Simulation summary

[PBEsol] MnPt7 in I4/mmm: volume = 14.8 Å³ per atom
[PET-OMat-S (machine-learned potential)] MoS2 in Pa-3, at 2 GPa (remark: doubtful: it includes the strain energy of another functional's geometry): enthalpy relative to the octahedral (1T) structure = 305.7 meV/atom
[HSE06] NaMoIn2F6 in P4/mmm, P4/mmm ordered phase, 33% dissimilar pairs: largest spin moment on one atom = 2.614 μB, energy relative to the Fm-3m order = 68.85 meV/atom
[PBEsol+DMFT] FeCoSi in Pnma, at 10 GPa: largest lasting moment of a d shell in the paramagnet = 0.536 μB, largest instantaneous moment of a d shell = 1.758 μB, mass enhancement of the quasiparticles = 1.584
[r²SCAN] Ta4FeP in P4/mcc, +1.2% equibiaxial strain in (001): calculated band gap = 0.00 eV
[MACE-MPA-0 (machine-learned potential)] ScNi4Zn in F-43m: bulk modulus = 140 GPa
[PBEsol] Zr5Si2C3 in R-3m: formation energy = -0.89 eV per atom
[r²SCAN] FeCoNi6 in P4/mmm: net magnetic moment = 1.17 μB per atom
[WC] ZnSnP14 in Pnma, +1.5% [010] uniaxial strain: volume = 19.5 Å³ per atom
[PBEsol] Ca2ScBiO6 in Fm-3m: volume = 13.6 Å³ per atom
[GW (G0W0@r2SCAN)] La2ScGaO6 in C2/m: calculated band gap = 5.71 eV
[SG4] anti-rutile Ti2N, +2.4% biaxial strain in (100), no Poisson relaxation: density of states within about 0.2 eV of the Fermi level = 0.509 states/eV per atom, energy relative to the unstrained cell = 20.51 meV/atom, mean in-plane stress, positive in tension = 11.01 GPa
[PBEsol] ordered KAl0.5Ga0.5S2 in C2: density = 2.102 g/cm³, mean distance to the nearest neighbour = 2.475 Å, lattice constant a = 11.91 Å, lattice constant b = 7.006 Å, lattice constant c = 5.909 Å, β of the conventional cell = 103.7 °
[rVV10] HfTi2SnS8 in P3m1, at 1 GPa: calculated band gap = 0.28 eV
[SevenNet-l3i5 (machine-learned potential)] Ga3B3As4Bi2 in P3m1: bulk modulus = 68 GPa
[PBEsol] Cd2SiTe4 in I-42m: bulk modulus = 26 GPa